DFT results

amorphous Ga2O3 (a-Ga2O3), Ga atom (bonded to 4 O; 3.23 Å from the defect) at an O vacancy holding two H (charge 0; as two H on metals; the missing O was bonded to 4 Ga; nearest metals Ga at 1.8 Å, Ga at 2.1 Å, Ga at 2.2 Å, Ga at 2.3 Å and Ga at 3.2 Å) | LAK on r²SCAN geometries (remark: such values missed their lab check; a learned potential made the glass) | ⁷¹Ga quadrupole coupling constant (C_Q) 24.0 MHz
tetragonal zirconium(IV) oxide, Pd on the Zr site, Δμ_i = 0 for all elements, relative to the elemental phases | DFT-HSE06 (remark: a hybrid suits this metal reservoir poorly; not checked against measurements) | energy of defect formation with the Fermi level at the gap centre 10.62 eV | favoured charge state with the Fermi energy at the middle of the band gap -2 e | defect formation energy ΔH_D,q (q = +2, E_F = E_V) 7.72 eV | defect formation energy ΔH_D,q (q = 0, E_F = E_V) 11.33 eV | defect formation energy ΔH_D,q (q = -2, E_F = E_V) 16.36 eV | defect formation energy ΔH_D,q (q = -3, E_F = E_V) 20.22 eV
OH-terminated amorphous SiO2 (4.1 OH nm⁻²), reaction OH* + EtSH → SEt* + H2O (EtSH = ethanethiol), cell footprint 1.45 nm², gas pressure set to 10 Pa | transition-state theory on r²SCAN+rVV10 (remark: this method missed its lab check on sticking probabilities; one patch of a glass that a learned potential made; the slab has a lower form) | activation energy for reaction out of the adsorbed state from the Arrhenius equation at 250 °C 1.77 eV | log₁₀ of the Arrhenius prefactor for the surface reaction starting from the adsorbed state, in s⁻¹, at 250 °C 11.4 | log10(k/s⁻¹) from the adsorbed state at 250 °C -5.6 | base-10 logarithm of the reverse rate coefficient in s⁻¹ at 250 °C 6.2 | log10 of the reaction probability per impingement at T = 250 °C -15.1
clean Mo(110) surface, reaction Ta(NMe2)5 → Ta(NMe2)4* + NMe2* (Ta(NMe2)5 = pentakis(dimethylamido)tantalum), cell footprint 1.12 nm², gas pressure set to 10 Pa | transition-state theory on rev-vdW-DF2//r²SCAN+rVV10 (remark: this method missed its lab check on sticking probabilities; the adsorbed molecule has a nearly broken bond; the saddle covers only part of the step; with estimated vibrations) | log10(k/s⁻¹) from the adsorbed state at 250 °C 2.5
non-defect Si-O bond near the interface of a-SiO2 covered by a-HfO2, 1.3 Å into the amorphous SiO2 from interface 1, total charge 0, reaction: Si-O + H2O → Si-OH + H-O | HISS (remark: one path at one site in one model; not checked against measurements) | activation energy of the forward reaction 3.94 eV | reverse reaction barrier 1.03 eV | energy difference between final and initial states, E_f − E_i 2.91 eV
amorphous InGaZnO4 (6.9 OH/nm²), etch step *In + *OH + HF(g) + NH3(g) → *In-F + H2O(g) + NH3(g) (HF turning OH into H2O, with NH3 as the proton's relay, with its F going to In), 1.16 nm² surface cell | HSE06-D3(BJ)//r²SCAN+rVV10 (remark: not checked against measurements; one patch of a glass that a learned potential made; the surface is metastable, as it has a lower form) | ΔE_co-ads of the two molecules prior to reaction (negative means binding) -1.48 eV | energy of reaction at the most favorable site found, from isolated reactants to desorbed products -0.46 eV | energy of the adsorbed product state with respect to the separated reactants -1.74 eV
gas-phase reaction WCl5 + Si(OH)2(OSiH3)2 → W(OSi(OH)(OSiH3)2)Cl4 + HCl, second reactant: a molecular model of a geminal silanol; surface modeled: silica | ωB97M-V//ωB97X-D3(BJ) | ratio of the Eckart tunneling-corrected to the uncorrected rate constant for the highest TS at 100 °C 1 | ratio of the Eckart tunneling-corrected to the uncorrected rate constant for the highest TS at 200 °C 1 | ratio of the Eckart tunneling-corrected to the uncorrected rate constant for the highest TS at 300 °C 1 | ratio of the Eckart tunneling-corrected to the uncorrected rate constant for the highest TS at 400 °C 1
hafnium(IV) oxide (HfO2) in Pca21, Si on the Hf site, lowest-energy configuration for each charge state | DFT-r2SCAN (remark: not checked against measurements) | relaxation volume in charge state 0 -2.8 Å3 | slope of the defect formation energy versus biaxial strain in the (001) plane (tensile positive) for charge state 0 5 meV/% | ∂E_form/∂ε for [100] uniaxial loading with free lateral relaxation, tensile strain positive, charge 0 -75 meV/%
4H-carborundum, B on the C site, quasicubic carbon position in the 4H lattice, uncharged, spin magnetic moment 1 μ_B | DFT-r2SCAN (remark: rough, as its electronic state depends on the k-points) | d(B–Si) to the closest Si atom 1.92 Å | B–Si distance to the 2nd nearest Si atom 1.93 Å | separation between boron and its 3rd closest neighbouring silicon atom 1.94 Å | 4th shortest B–Si interatomic distance 1.99 Å
gas-phase reaction HfCp(NH2)3 → HfCp(NH2)2 + NH2 | a collision-limit estimate on ωB97M(2)//PBE0-D3(BJ) (remark: not checked against measurements) | common logarithm of an upper bound on the high-pressure-limit rate constant in s⁻¹ at 200 °C -28.5 | common logarithm of an upper bound on the high-pressure-limit rate constant in s⁻¹ at 300 °C -20.3 | common logarithm of an upper bound on the high-pressure-limit rate constant in s⁻¹ at 400 °C -14.6
a-In–Ga–Zn–O with cation ratio In:Ga:Zn = 4:1:1, In atom (bonded to 6 O; 2.53 Å from the defect) at interstitial H (charge +1; as a hydroxyl; nearest metals Ga at 2.5 Å, In at 2.5 Å, In at 2.5 Å, Zn at 2.7 Å and In at 3.3 Å) | DFT-r2SCAN (remark: such values missed their lab check, which had only other elements; a learned potential made the glass) | nuclear quadrupole interaction constant C_Q(¹¹⁵In) 211 MHz | asymmetry η_Q of the quadrupole coupling tensor 0.64
O vacancy in amorphous In–Ga–Zn–O with a cation ratio In:Ga:Zn of 1:3:2, averaged over the O sites of 2 In + 1 Zn type | DFT-r2SCAN (remark: a learned potential made the glass; not checked against measurements) | ΔE_site relative to the average oxygen site (charge +2) -0.22 eV